DFT results

an extra Zn atom in amorphous Nb2O5, charge +2, mean over cells' lowest sites; r2SCAN (remark: this method missed its lab check; a learned potential made the glass); distance between Zn and the closest atom: 1.96 Å
gallium(III) phosphide (F-43m), Zn_Ga at the P core of the 30° Shockley partial dislocation, Burgers vector 1/6⟨112⟩, line along ⟨110⟩, glide plane (111), core structure: glide set, with its core atoms paired along the line, one defect per 15.4 Å of line; r2SCAN; nearest-neighbour distance of Zn in the bulk, charge state -1: 2.35 Å; q_Löwdin(Zn), bulk, defect charge -1: 1.29 e
germanium (Fd-3m), zinc on the germanium site at the undissociated screw dislocation, Burgers vector 1/2⟨110⟩, line along ⟨110⟩, core structure: glide set, reconstructed with a double period, one defect per 16.1 Å of line; r2SCAN; nearest-neighbour distance of Zn in the bulk, charge state -2: 2.38 Å; q_Löwdin(Zn), bulk, defect charge -2: 1.28 e